formula  system  functional  minimum Ag-Cu distance from the solute [angstrom]  Bader charge of the Ag solute [e]  Ag solute Voronoi volume [Å^3]
Ag at the Σ13 symmetric tilt grain boundary of fcc Cu with boundary plane (510) and tilt axis [001]  optimal segregation site, A = 0.98 nm² per solute atom  r²SCAN  2.66  -0.02  15.4